According to r2SCAN, an O atom (bonded to 2 Ga and 1 Zn; 2.65 Å from the defect) at interstitial H (charge +1; as a hydroxyl; nearest metals Ga at 2.4 Å, Zn at 2.5 Å, Ga at 2.7 Å, Ga at 3.4 Å and Zn at 3.5 Å) in low-density amorphous structure of InGaZnO4 at 5.24 grams per cubic centimetre (remark: not checked against measurements; a learned potential made the glass; without the cell's charged background, about 0.2 eV higher per unit of positive charge; with the core hole its sign may differ) has an initial-state O 1s binding energy relative to the average for oxygen in the defect-free film of 0.31 eV and an initial-state oxygen 1s core-electron binding energy minus that of the same atom without the defect of 0.06 eV.